Calculated properties

| formula | space group | method | heat of formation [eV per atom] |
|---|---|---|---|
| PbZnO₂ | No. 46 | DFT-HSE06 | -1.2 |